Simulation summary

Li4OI2 (space group #139), two-dimensional structure, 2 layers / MACE-MPA-0+D3(BJ) (machine-learned potential) / cleavage energy: 0.5 J/m2
Sn5ZnO6 (space group #25), two-dimensional structure, 1 layer / SevenNet-0+D3(BJ) (machine-learned potential) / cleavage energy: 0.4 J/m2